Calculated properties

crystal, space group, functional, per-atom electron population of the occupied Sc(3d) states, centroid of the occupied Sc 3d PDOS (EF = 0) [eV], per-atom electron population of the occupied Rh(4d) states, centroid of the occupied Rh 4d PDOS (EF = 0) [eV], per-atom electron population of the occupied Si(3p) states, centroid of the occupied Si 3p PDOS (EF = 0) [eV]
Sc2RhSi2, P4/mbm, r2SCAN, 1.9, -2.02, 8.4, -2.84, 3.1, -3.27